Simulation summary

formula & space group & theory & EFG V_zz (Hf) [×10²¹ V/m²] & Hf-site field-gradient asymmetry parameter & absolute value of the nuclear quadrupole coupling constant of hafnium [MHz] & highest zero-field quadrupole resonance frequency of the Hf nuclei [MHz] & EFG V_zz (Se) [×10²¹ V/m²] & Se-site field-gradient asymmetry parameter \\
\hline
tetragonal Ce2Hf2O5Se2 & I4/mmm & r2SCAN & 11.9 & 0.03 & 966 & 207 & 2.65 & 0.15 \\